Computed values

When a free-standing Hf₀.₅Zr₀.₅O₂ slab (parent phase: polar orthorhombic Pca21, orientation: (100), cation layers: 6) (c as polar axis, alternating Hf and Zr planes, 1×2 cell, no passivation, 2 Sm for Hf with 1 O vacancy per cell of 51 Å², dopants in the top cation layer at the face lower in vacuum level before doping) is calculated with r²SCAN on r²SCAN+rVV10 geometries (remark: not checked against measurements; the doped film is only metastable), the Sm doping energy relative to bixbyite Sm₂O₃ as reactant and monoclinic HfO₂ as product is 0.033 eV per Sm and the change with doping in E_vac(high) − E_vac(low), with high and low denoting the faces as ranked before doping is 1.36 eV.